DFT results

alpha-cristobalite SiO2 in P41212, (001) surface, 5.2 Å film
functional: DFT-PBE
electron affinity (EA): 4.2 eV
lab value: SiO2 (amorphous): electron affinity 0.9 eV (298 K)

Mg2AsI in P3m1, (11-20) slab, t_film = 4.1 Å
functional: DFT (LDA)
electron affinity (EA): 4.1 eV

ilmenite-type magnesium metastannate, (0001) slab, t_film = 18.8 Å
functional: SCAN
electron affinity (EA): 3.0 eV

thallium fluoride-I, atomically thin sheet, 4-layer
functional: DFT-PBE
electron affinity (EA): 2.4 eV

BaGa2As2 in P21/c, (010) slab, t_film = 10.1 Å
functional: DFT-PBE
electron affinity (EA): 3.4 eV

PtSSe in P21/m, atomically thin sheet, 1 layer thick
functional: DFT (LDA)
electron affinity (EA): 4.7 eV

Ge2N2O in Cmc21, (010) slab, t_film = 11.7 Å
functional: DFT-PBE
electron affinity (EA): 5.0 eV

YBiTe3 in R3m, sheet, 2 layers
functional: DFT-PBE
remark: doubtful
electron affinity (EA): 5.7 eV

InGa2As3 in Imm2, (100) surface, 4.1 Å film
functional: DFT (LDA)
electron affinity (EA): 3.9 eV

zinc-blende GaP in F-43m, (110) surface, 7.7 Å film
functional: DFT-PBEsol
electron affinity (EA): 4.2 eV
lab value: electron affinity 3.45 eV (single crystal, (110) face, cleaved surface, approximate preliminary value, photoemission)

InSb3Te6 in Cm, sheet, 1 layer
functional: PBE+D3(BJ)
remark: doubtful
electron affinity (EA): 4.8 eV

Sr2HfSnO6 in I4/m, (100) slab, t_film = 11.5 Å
functional: DFT-HSE06
electron affinity (EA): 2.9 eV

germanium disulfide in P42/nmc, atomically thin sheet, 1 layer thick
functional: HSE06@PBE
electron affinity (EA): 3.7 eV

Ga2Al3As5 in Cm, (11-20) slab, t_film = 4.0 Å
functional: DFT-HSE06
electron affinity (EA): 3.4 eV

diamond-cubic germanium, (111) slab, H-capped slab of thickness 6.7 Å
functional: HSEsol
electron affinity (EA): 3.9 eV

rocksalt aluminum nitride, (110) slab, t_film = 15.7 Å
functional: LAK
electron affinity (EA): 3.0 eV
lab value: AlN (P63mc): electron affinity 1.9 eV

beta-thorium tetrachloride, (110) slab, t_film = 17.9 Å
functional: DFT-r2SCAN
electron affinity (EA): 4.5 eV

MgNb2O5 in Cmcm, (001) slab, t_film = 4.9 Å
functional: DFT-PBEsol
electron affinity (EA): 3.8 eV

α-lithium aluminate in R-3m, (11-20) slab, t_film = 5.7 Å
functional: DFT-PBEsol
electron affinity (EA): 2.5 eV

3C-silicon carbide in F-43m, (110) slab, H-capped slab of thickness 4.6 Å
functional: PBE0@PBE
electron affinity (EA): 1.9 eV

alumina in Pnnm, (010) slab, t_film = 19.4 Å
functional: DFT-PBEsol
electron affinity (EA): 4.3 eV
lab value: Al2O3 (phase not stated): electron affinity 1.92 eV

SnSi2 in Imma, (100) slab, H-capped slab of thickness 4.0 Å
functional: vdW-DF
electron affinity (EA): 3.5 eV

Al5P3As2 in R3m, (11-20) surface, 3.9 Å film
functional: DFT-PBE
electron affinity (EA): 3.7 eV

Ga2Al3NP4 in Cm, (010) slab, t_film = 7.4 Å
functional: DFT-PBEsol
electron affinity (EA): 4.2 eV